Computed values

Calculations on Al4Co2Pt [#44] with HSE (remark: doubtful: it includes the strain energy of another functional's geometry) yield a heat of formation of -0.31 eV/atom.
Calculations on FeRh2In [Pm-3m] with PET-OMat-S (machine-learned potential) yield a heat of formation of -0.21 eV/atom.
With r²SCAN, we obtain for Ge11Sn [#21] a heat of formation of 0.02 eV/atom.
With r²SCAN, we obtain for BiPS6Sn [#146] a heat of formation of -0.19 eV/atom.
With HSE, we obtain for CrRh2 [Cm] a heat of formation of 0.34 eV/atom.
Calculations on Cu2Ga2SiGeSe8 [C2] with SevenNet-0+D3(BJ) (machine-learned potential) yield a heat of formation of -0.41 eV/atom.
With GGA-PBEsol, we obtain for C3La4Se3Y2 [#12] a heat of formation of -1.05 eV/atom.
Calculations on AsCs3S4 [#217] with GGA-PBEsol yield a heat of formation of -0.88 eV/atom.
With PET-OMat-S (machine-learned potential), we obtain for FeNiSe4 [#14] a heat of formation of -0.28 eV/atom.
With PET-OMat-S (machine-learned potential), we obtain for AsSc4Te2Ti [#10] (remark: not the ground state) a heat of formation of -0.63 eV/atom.
With MACE-MPA-0 (machine-learned potential), we obtain for LiNiScSi [#216] a heat of formation of -0.62 eV/atom.
With GAM, we obtain for Hg5BeSe5Te [Pmm2] a heat of formation of -0.01 eV/atom.
Calculations on Cu2Mo2O7 [#2] with r²SCAN yield a heat of formation of -1.64 eV/atom.
Calculations on CdCu4Zr [#216] with HSE yield a heat of formation of -0.15 eV/atom.
Calculations on Ca2GaPt2Sn3 [#8] with HSE yield a heat of formation of -0.82 eV/atom.
With r²SCAN, we obtain for Rb2Li2HfTe4 [C2/m] a heat of formation of -1.20 eV/atom.
Calculations on NaAlSiO4 [I-4] (I-4 order with 33% unlike pairs) with SevenNet-l3i5 (machine-learned potential) yield a heat of formation of -2.67 eV/atom. In the lab, NaAlSiO4 (nepheline, P63) shows a formation enthalpy of -2105.4 kJ/mol (298 K).
Calculations on F6NO2V [#65] with rev-vdW-DF2 yield a heat of formation of -1.93 eV/atom.
With HSE, we obtain for Au3Ge [#59] (remark: doubtful: it includes the strain energy of another functional's geometry) a heat of formation of 0.09 eV/atom.
With rev-vdW-DF2, we obtain for S5Te3W3Zr [#156] a heat of formation of -0.69 eV/atom.
With MACE-MPA-0 (machine-learned potential), we obtain for Hg5PbSe6 [#12] a heat of formation of -0.17 eV/atom.
Calculations on Zr4Te3Se5 [Pm] with SevenNet-l3i5 (machine-learned potential) yield a heat of formation of -1.10 eV/atom.
With GGA-PBEsol, we obtain for InKS [#63] a heat of formation of -0.80 eV/atom.
With GGA-PBEsol, we obtain for GeO4Zr [#47] a heat of formation of -2.52 eV/atom.
Calculations on ZrAuGa [P63/mmc] with r²SCAN yield a heat of formation of -0.63 eV/atom.
With GGA-PBEsol, we obtain for MnRh2Sc [#123] a heat of formation of -0.56 eV/atom.
With PET-OMat-S (machine-learned potential), we obtain for Hf2ZrCrN4 [Pmmm] a heat of formation of -1.44 eV/atom.
With GGA-PBEsol, we obtain for O6Pb2SrTi [#216] a heat of formation of -2.06 eV/atom.
With GGA-PBEsol, we obtain for Cu2HgSSe3Sn [#39] a heat of formation of -0.25 eV/atom.
Calculations on La3YBiSb3 [Amm2] with GGA-PBEsol yield a heat of formation of -1.18 eV/atom.
Calculations on PtMoS4 [C2/m] with r2SCAN+rVV10 yield a heat of formation of -0.49 eV/atom.
With HSE, we obtain for LaPb2Ru2Sr [#99] a heat of formation of -0.31 eV/atom.